{"formula": "gaseous BaO", "case": "name: barium monoxide", "xc": "binary-encounter-Bethe (BEB) theory on G0W0 levels//ωB97X-D3(BJ)", "remark": "not checked against measurements; too low, as an outer core shell is left out", "E(σ_max) for electron-impact ionization [eV]": 50}
{"formula": "gaseous Se(SiMe3)2", "case": "name: bis(trimethylsilyl)selenium", "xc": "binary-encounter-Bethe (BEB) theory on G0W0 levels//ωB97X-D3(BJ)", "remark": "not checked against measurements", "E(σ_max) for electron-impact ionization [eV]": 65}